r²SCAN+rVV10, averaged at 300 K predicts that V₂ThHgO₈ (No. 119) has a mean hole effective mass mh* of 7.81 m_0. VASP (PBEsol with hybrid band edges) predicts that SnS, doped with 10^20.1 cm⁻³ Na and 10^19.8 cm⁻³ Sb, grown at 420 °C with anion share 1 (remark: in holes, at the solubility limit) has a log10 of the doping limit per cubic centimeter of 19.97. PBEsol gives SnCdSm (No. 62) a theoretical density of 8.46 g/cm³ and a density of states at the Fermi level of 0.61 per eV per atom. DD-r²SCANH with spin-orbit coupling predicts that sodium antimony hexafluoride (NaSbF₆) (No. 225) has a DD-r²SCANH direct–fundamental gap difference Eg,dir − Eg of 0.00 eV. VASP (mBJ) predicts that GaAs (thickness 1.1 um, dopant conc. 1E+15 cm-3) (remark: an upper limit) has a common logarithm of the tunnelling current at the onset of breakdown of -20 A/cm². VASP (PBEsol with hybrid band edges) gives germanium containing 10^15.5 Ga atoms/cm³ and 10^16 Sb atoms/cm³, heat-treated at 300 °C following growth in a 10^−1 bar hydrogen ambient at 900 °C a log₁₀ of the hole density in cm⁻³ of 11.28, an acceptor depth of 0.00817 eV, a log10 of the compensating charge density in cm⁻³ of 16 and a supersaturation of the dopant of -0.863 eV. r²SCAN predicts that cobalt diphosphide (CoP₂) (No. 205) has a ΔHf of -0.3 eV per atom. r²SCAN predicts that τ-MnAl (P4/mmm) has a total magnetic moment per atom of 0.0 μB per atom. r²SCAN+rVV10 predicts that LiGeBO4 (I-4) has a maximum eigenvalue of the hole effective-mass tensor of 9.61 m_0, an energy separation to the next band at the valence band maximum of 0.39 eV, a minimum interband spacing to the next-higher band over near-edge electron states of 2.83 eV, a closest approach in energy of the top valence band to the next lower band around the VBM of 0.05 eV, a splitting between the spin-up and spin-down conduction band minima of 0.00 eV and a splitting between the spin-up and spin-down valence band maxima of 0.00 eV. PBEsol Born-Oppenheimer dynamics with relativistic knock-on kinematics gives −2%-strained GaP with one Hg atom knocked off its site a threshold electron beam energy for displacement damage of 433 keV. r²SCAN gives Pt₃Zr₃Lu₂ (No. 63) a total magnetic moment per atom of 0.0 μB per atom. VASP (PBEsol with hybrid band edges) gives BAs with 10% BP, doped with 10^19.2 cm⁻³ Be, grown at 725 °C with anion share 1 and 10^−3.5 bar of hydrogen, annealed at 575 °C (remark: an upper limit) a log10 of the compensating charge density in cm⁻³ of 12.